Computed values

the gas-phase dissociative ionization e⁻ + HfCl3(dmp) → HfCl2(dmp) + Cl⁺ + 2 e⁻, dmp: 3-dimethylaminopropyl | B2GP-PLYP-D3(BJ)//ωB97X-D3(BJ) (remark: not checked against measurements) | thermochemical reaction threshold ΔE(0 K) 18.31 eV
hexafluoroacetylacetone (enol) adsorbed on bare AlN(10-10), coverage 1.08 per nm², intact | r²SCAN+rVV10 (remark: at best metastable, as a reacted form is lower in r2SCAN+rVV10) | total Bader charge summed over the adsorbate atoms, net of nuclear charge -0.85 e | vacuum level shift upon adsorption -0.07 eV
SiH3(NiPr2) adsorbed on α-quartz SiO2(0001) with 9.7 geminal silanols per nm², coverage 0.70 per nm², intact | r²SCAN+rVV10 | surface distortion energy 0.37 eV | adsorbate contribution to the deformation energy 0.09 eV | adsorbate-surface interaction energy E<sub>int</sub> at the adsorbed geometry -1.16 eV | non-local van der Waals contribution to the adsorption energy -0.41 eV
F atom transfer from adsorbed SiF<sub>2</sub>N(CH<sub>3</sub>)<sub>2</sub> to the Si-terminated Mo<sub>3</sub>Si(110) surface, leaving SiFN(CH<sub>3</sub>)<sub>2</sub>* | r²SCAN+rVV10//rev-vdW-DF2 (remark: not checked against measurements) | surface reaction energy ΔE, each adsorbate in its own cell 0.52 eV
InGaZnO<sub>4</sub> (amorphous, low density, 5.24 g/cm³), Ga atom (with a share of the trapped electrons; neighbours O at 1.86, 1.89 and 1.97 Å; nearest metal Zn at 2.49 Å; 1.37 Å from the defect) at an O vacancy (charge 0; the missing O was bonded to 1 In, 1 Ga and 1 Zn; nearest metals Ga at 1.4 Å, Zn at 1.8 Å, In at 2.2 Å, Zn at 3.0 Å and In at 3.5 Å) | HSE06 on r²SCAN geometries (remark: such values missed their lab check; a learned potential made the glass) | ⁷¹Ga quadrupolar coupling constant C_Q -21.5 MHz | quadrupole asymmetry parameter η 0.61
corundum (Al<sub>2</sub>O<sub>3</sub>), hydrogen-calcium pair (H<sub>i</sub>–Ca<sub>Al</sub>), charge 0, C1 symmetry, local vibrational mode: the 2nd highest of 2, a bend or wag of H across its bond to O | HSE06 at r²SCAN's lattice | harmonic frequency 1206 cm-1
GaSb in F-43m, γ-line for a rigid shift of 1/2[1-10] on the (111) plane, in the shuffle set, with 2×10²⁰ free holes per cm³ | HSE06 on r²SCAN geometries (remark: not checked against measurements; the cell has little or no gap) | unstable stacking energy, atoms relaxed laterally as well as along the fault normal 1011 mJ/m²
the aqueous oxidation of the Ge-Si bond of Ge(SiH3)(OH)2-SiH3 (a cluster model of SiGe) by H2O2, 4 further explicit waters, etchant at 1 mol/L, multistep oxidation | PBE0-D3(BJ)/SMD//B3LYP-D4 (remark: this method missed its lab check; the change with temperature is unreliable; ωB97M-V's barriers for Ge and SiGe are far above those from measured etch rates) | log10 of the Eyring rate constant per bond (s⁻¹) at 80 °C and 1 M etchant -0.6
gas-phase dissociation ZnCpEt → ZnEt + Cp | PBE0-D3(BJ)//ωB97X-D3(BJ) (remark: not checked against measurements) | BDE at 0 K 2.93 eV
trisilylamine adsorbed on W(110), with half a layer of O in threefold hollows (2×1), coverage 0.88 per nm², intact | rev-vdW-DF2 (remark: at best metastable, as a reacted form is lower in r2SCAN+rVV10) | shortest adsorbate–surface H–W distance 1.97 Å
InP in F-43m, calcium on an indium site at a coherent twin boundary (CTB) on (111), a rotation twin, charge -1 | HSE06 on r²SCAN geometries (VASP) (remark: not checked against measurements; uncertain by about 0.005 eV from the potential step across the fault) | dopant segregation energy at the site closest to the fault plane, taken from the side of the polar fault with the lower dopant energy, negative values meaning segregation is favored -0.032 eV
gas-phase dissociation C5Me5H → C10H15 (SMILES [CH2]C1=C(C)C(C)C(C)=C1C) + H, parent molecule: pentamethylcyclopentadiene | PBE0-D3(BJ)//ωB97X-D3(BJ) (remark: not checked against measurements) | BDE at 0 K 3.45 eV